Ag3LaGa2O6 in C2/m, under uniaxial strain of +1% in the [100] direction / PBEsol / electron effective mass: 0.40 m₀
silver tetracyanoborate (AgBC4N4) in P-43m, under 6 GPa / WC (remark: doubtful) / electron effective mass: 3.16 m₀
CdAl4Sb4Se in R3m, +2.4% uniaxial strain along [11-20] / TASK / electron effective mass: 0.21 m₀
tetragonal BiOBr in P4/nmm, -3% biaxial strain in the (001) plane / PBEsol+D3(BJ) / electron effective mass: 0.36 m₀